Calculated properties

| Formula | Space group | Theory | Magnetic moment per atom [μB per atom] |
|---|---|---|---|
| CsBr2Cl | P4/nmm | r2SCAN+rVV10 | 0.00 |
| NbSiO3(PO4) | No. 4 | r²SCAN | 0.00 |